Computed values

4H-SiC (P63mc), Mg on Si's site next to Sc on Si's site, in its lowest form at each charge
functional: HSE06 hybrid DFT
remark: the spin is unsure; not checked against measurements
algebraically smallest eigenvalue of P_ij, the elastic dipole tensor, in the +1 charge state with E_F at the valence-band edge (positive if the crystal expands): 15.7 eV
elastic dipole tensor, middle principal component, q = +1, E_F at VBM, positive if the defect expands the lattice: 28.6 eV
P_max(q = +1, E_F = E_VBM), largest eigenvalue of the elastic dipole tensor (positive = expansion): 29.0 eV

monoclinic HfO2, La-Ta pair (La(Hf)–Ta(Hf)), ground-state configuration in each charge state
functional: DD-r2SCAN
remark: the supercell may bias an open shell's anisotropy; not checked against measurements
algebraically smallest eigenvalue of P_ij, the elastic dipole tensor, in the +1 charge state with E_F at the valence-band edge (positive if the crystal expands): 6.5 eV
elastic dipole tensor, middle principal component, q = +1, E_F at VBM, positive if the defect expands the lattice: 15.3 eV
P_max(q = +1, E_F = E_VBM), largest eigenvalue of the elastic dipole tensor (positive = expansion): 23.5 eV

theta-Al2O3, Mg-Mg pair (Mg(Al)–Mg(Al)), ground-state configuration in each charge state
functional: HSEsol
remark: the supercell may bias an open shell's anisotropy; not checked against measurements
algebraically smallest eigenvalue of P_ij, the elastic dipole tensor, in the +1 charge state with E_F at the valence-band edge (positive if the crystal expands): 7.5 eV
elastic dipole tensor, middle principal component, q = +1, E_F at VBM, positive if the defect expands the lattice: 19.4 eV
P_max(q = +1, E_F = E_VBM), largest eigenvalue of the elastic dipole tensor (positive = expansion): 21.9 eV

α-GaN, Be-F pair (Be(Ga)–F(N)), ground-state configuration in each charge state
functional: DD-r2SCAN
remark: not checked against measurements
algebraically smallest eigenvalue of P_ij, the elastic dipole tensor, in the -1 charge state with E_F at the valence-band edge (positive if the crystal expands): -13.8 eV
elastic dipole tensor, middle principal component, q = -1, E_F at VBM, positive if the defect expands the lattice: -1.4 eV
P_max(q = -1, E_F = E_VBM), largest eigenvalue of the elastic dipole tensor (positive = expansion): 7.3 eV

diamond cubic Si, N-S pair (N(Si)–S(Si)), ground-state configuration in each charge state
functional: DD-r2SCAN
algebraically smallest eigenvalue of P_ij, the elastic dipole tensor, in the +1 charge state with E_F at the valence-band edge (positive if the crystal expands): -21.5 eV
elastic dipole tensor, middle principal component, q = +1, E_F at VBM, positive if the defect expands the lattice: -21.5 eV
P_max(q = +1, E_F = E_VBM), largest eigenvalue of the elastic dipole tensor (positive = expansion): 4.3 eV

m-ZrO2, Sc-for-Zr substitution, ground-state configuration in each charge state
functional: DD-r2SCAN
remark: not checked against measurements
algebraically smallest eigenvalue of P_ij, the elastic dipole tensor, in the -1 charge state with E_F at the valence-band edge (positive if the crystal expands): -1.8 eV
elastic dipole tensor, middle principal component, q = -1, E_F at VBM, positive if the defect expands the lattice: -1.3 eV
P_max(q = -1, E_F = E_VBM), largest eigenvalue of the elastic dipole tensor (positive = expansion): 3.1 eV